First-principles data

1. Mg4AuSn [R-3m], Mn substituting for Mg (10-fold site), 1 in 16: r²SCAN+rVV10 ΔE_sub 0.63 eV
2. Cs2AgRhF6 [Fm-3m]: MS1 (remark: doubtful: it includes the strain energy of another functional's geometry) E_f -2.07 eV per atom